Calculations on the CrNbC2 (11-20) surface [P-6m2, hexagonal] (8.7 Å thick film) with r2SCAN meta-GGA (remark: doubtful) yield a surface energy of 2.8 J m-2.